an optimally tuned hybrid (PBE-based) gives trigonal AlLi2O2F in P-3m1, No. 164 an offset of the lowest direct gap above the band gap, calculated with the optimally tuned hybrid of 0.00 eV, a tuned amount of Fock exchange in the short range of 35.9 % and a spread Ω of the Wannier function used in the optimal tuning of 0.84 Å².
r2SCAN+rVV10 gives rhombohedral Ta2InS4 in R-3m, No. 166 a largest principal plasma frequency of 4.11 eV and a plasma frequency anisotropy (ω_p,max − ω_p,min) of 3.26 eV.